Simulation summary

Within DFT (LDA), orthorhombic titanium trisulfide (Cmcm, #63) (under biaxial strain of -0.75% in the (010) plane) (remark: without LO-TO splitting) is found to have a highest-frequency Γ mode without LO–TO splitting of 540 cm^-1. In experiments on unstrained TiS3 (P21/m), the highest zone-centre phonon is 562 cm⁻¹ (298 K, Ag mode, Raman).
Within DFT-HSE06, antiperovskite Ti3AlC is found to have an average DOS within approximately ±0.4 eV of the Fermi level of 0.444 states/eV per atom.
LaAlTe2 (Pm) (-3.6% uniaxial strain along [001]) was studied in DFT (LDA) (remark: without LO-TO splitting), where its highest-frequency Γ mode without LO–TO splitting equals 298 cm^-1.
Within DFT-PBEsol, trigonal SnSiC (P-3m1, #164) (uniaxially strained by -3% along [1-100]) is found to have a volume of 17.3 Å3/atom.
GeSSe (I212121) was studied in PET-OMAD-S (machine-learned potential), where its minimum optical phonon frequency ω_min at the Γ point (imaginary modes negative) equals 47.66 cm^-1.
trigonal HfMoSi2C4 (P3m1, #156) (under biaxial strain of +1% in the (0001) plane) was studied in HSE03, where its volume equals 12.4 Å3/atom.
Within DFT-r2SCAN, tetragonal Mg2Sc2Au4B (I4/mmm, #139) (constrained to the Mg2Sc2Ir4B lattice) is found to have an average DOS within approximately ±0.2 eV of the Fermi level of 0.499 states/eV per atom.
C49 HfSi2 (Cmcm) (at 16 GPa) was studied in DFT-r2SCAN, where its minimum optical phonon frequency ω_min at the Γ point (imaginary modes negative) equals 139.1 cm^-1.